Simulation summary

crystal, symmetry, functional, remark, formation energy per atom [eV atom⁻¹]
ordered AlP₀.₂₅As₀.₅Sb₀.₂₅, "I-4, #82", r²SCAN, -, -0.5
Pb4S3Te, R3m, HSE, -, -0.4
Sn₂GeSe₆, "R-3, #148", r²SCAN+rVV10, doubtful: it includes the strain energy of another functional's geometry, -0.4
Au2SiSb, R-3m, PET-OMAD-S (machine-learned potential), -, 0.0
ordered Mg₁.₅Zn₀.₅YSi₂, "Fmmm, #69", r²SCAN-L, -, -0.4
KRbTlI3, C2/c, SOGGA, -, -1.3
W₃S₅Te, "Cm, #8", HSE06+D3(BJ), -, -0.9
CsCd₄P₂As, "P4/mmm, #123", DFT-LDA, doubtful: it includes the strain energy of another functional's geometry, -0.2
SrCa₂NAs, "P4/mmm, #123", GGA-PBEsol, -, -1.1
Y₅Ge, "C2/m, #12", OFR2, doubtful: it includes the strain energy of another functional's geometry, -0.2
ordered HgSe₀.₅Te₀.₅, "I-42d, #122", SCAN+rVV10, -, -0.2
Cs₂MoOI₅, "I4mm, #107", DFT-LDA, not the ground state; doubtful: it includes the strain energy of another functional's geometry, -1.3